First-principles data

Compound & Space group & Case & Functional & Remark & E_f [eV] \\
\hline
InSc3N4 & Pm-3m & neutral vacant Sc site (VSc), 32-atom cell, from the pure elements & PBE & doubtful & 8.65 \\